DFT results

an isolated pair of neutral Be and Ba atoms, lowest electronic state found, relative to the separate atoms; scalar-relativistic MP2 (remark: not checked against measurements); interaction energy (0.125 Å apart): 10150.4 eV; interaction energy (0.15 Å apart): 7412.6 eV; interaction energy (0.2 Å apart): 4338.4 eV; interaction energy (0.25 Å apart): 2712.6 eV; interaction energy (0.3 Å apart): 1794.1 eV; interaction energy (0.35 Å apart): 1251.7 eV
isolated neutral Te–Tl atom pair, pair energy minus the sum of the isolated-atom energies, lowest state found; scalar-relativistic Hartree-Fock (remark: not checked against measurements; lacks spin-orbit coupling, which matters here); interaction energy (2 Å apart): 4.590 eV; interaction energy (2.2 Å apart): 1.086 eV; interaction energy (2.4 Å apart): -0.394 eV
an isolated pair of neutral Mn and Kr atoms, lowest electronic state found, relative to the separate atoms; scalar-relativistic Hartree-Fock (remark: not checked against measurements); interaction energy (0.6 Å apart): 853.0 eV; interaction energy (0.7 Å apart): 511.5 eV; interaction energy (0.8 Å apart): 312.9 eV; interaction energy (0.9 Å apart): 195.6 eV; interaction energy (1 Å apart): 127.4 eV; interaction energy (1.1 Å apart): 84.63 eV
an isolated pair of neutral Si and Ar atoms, lowest electronic state found, relative to the separate atoms; scalar-relativistic CCSD(T) (remark: not checked against measurements); interaction energy (1.6 Å apart): 6.997 eV; interaction energy (1.8 Å apart): 3.284 eV; interaction energy (2 Å apart): 1.589 eV; interaction energy (2.2 Å apart): 0.770 eV; interaction energy (2.4 Å apart): 0.356 eV; interaction energy (2.6 Å apart): 0.144 eV
isolated neutral O–Cs atom pair, pair energy minus the sum of the isolated-atom energies, lowest state found; scalar-relativistic Hartree-Fock (remark: not checked against measurements); interaction energy (0.2 Å apart): 8003.5 eV; interaction energy (0.25 Å apart): 4934.1 eV; interaction energy (0.3 Å apart): 3263.6 eV; interaction energy (0.35 Å apart): 2279.8 eV; interaction energy (0.4 Å apart): 1636.4 eV; interaction energy (0.45 Å apart): 1189.4 eV
an isolated pair of neutral H and Rh atoms, lowest electronic state found, relative to the separate atoms; scalar-relativistic ωB97M-V (remark: not checked against measurements); interaction energy (0.25 Å apart): 591.2 eV; interaction energy (0.3 Å apart): 406.5 eV; interaction energy (0.35 Å apart): 286.6 eV; interaction energy (0.4 Å apart): 204.2 eV; interaction energy (0.45 Å apart): 146.5 eV; interaction energy (0.5 Å apart): 106.0 eV
isolated neutral F–Hg atom pair, pair energy minus the sum of the isolated-atom energies, lowest state found; scalar-relativistic CCSD(T) (remark: not checked against measurements); interaction energy (0.25 Å apart): 6960.8 eV; interaction energy (0.3 Å apart): 4474.9 eV; interaction energy (0.35 Å apart): 3007.1 eV; interaction energy (0.4 Å apart): 2103.5 eV; interaction energy (0.45 Å apart): 1512.5 eV; interaction energy (0.5 Å apart): 1105.3 eV
isolated neutral Mn–Pb atom pair, pair energy minus the sum of the isolated-atom energies, lowest state found; scalar-relativistic LDA (remark: not checked against measurements); interaction energy (0.8 Å apart): 465.3 eV; interaction energy (0.9 Å apart): 289.5 eV
free pair of neutral bismuth atoms, pair energy minus the sum of the isolated-atom energies, lowest state found; scalar-relativistic PBE0 (remark: not checked against measurements; lacks spin-orbit coupling, which matters here); interaction energy (1.2 Å apart): 193.4 eV; interaction energy (1.3 Å apart): 126.5 eV; interaction energy (1.4 Å apart): 83.32 eV; interaction energy (1.5 Å apart): 55.06 eV; interaction energy (1.6 Å apart): 36.24 eV; interaction energy (1.8 Å apart): 14.81 eV
isolated neutral B–Sr atom pair, pair energy minus the sum of the isolated-atom energies, lowest state found; scalar-relativistic Hartree-Fock (remark: not checked against measurements); interaction energy (0.4 Å apart): 831.9 eV; interaction energy (0.45 Å apart): 605.6 eV; interaction energy (0.5 Å apart): 451.9 eV; interaction energy (0.6 Å apart): 269.4 eV; interaction energy (0.7 Å apart): 171.2 eV; interaction energy (0.8 Å apart): 110.7 eV
isolated neutral N–Ru atom pair, pair energy minus the sum of the isolated-atom energies, lowest state found; scalar-relativistic LDA (remark: not checked against measurements); interaction energy (1 Å apart): 24.55 eV; interaction energy (1.1 Å apart): 9.468 eV; interaction energy (1.2 Å apart): 0.870 eV; interaction energy (1.3 Å apart): -3.902 eV; interaction energy (1.4 Å apart): -6.313 eV
isolated neutral Co–Rh atom pair, pair energy minus the sum of the isolated-atom energies, lowest state found; scalar-relativistic r2SCAN (remark: not checked against measurements; r2SCAN's free Co atom has a configuration that isn't the lowest in CCSD(T)); interaction energy (1.5 Å apart): 6.304 eV; interaction energy (1.6 Å apart): 2.475 eV; interaction energy (1.8 Å apart): -1.490 eV; interaction energy (2 Å apart): -2.552 eV